With r2SCAN+rVV10, we obtain for SiH2I2 adsorbed on a full inhibitor layer of (dimethylamino)trimethylsilane (bound by SiMe3(NMe2) → SiC5H14N* + ½ H2; 2.0 per nm²), less one molecule per cell, on bare W(110) slab (simulation cell cross-section 1.48 nm²) a d_min(H_molecule–W_surface) of 1.85 Å, a d_min(Si_molecule–W_surface) of 2.45 Å, a precursor Si height above the top non-hydrogen atom of the undisturbed layer of -2.8 Å and a Bader charge of the adsorbate of -0.92 e.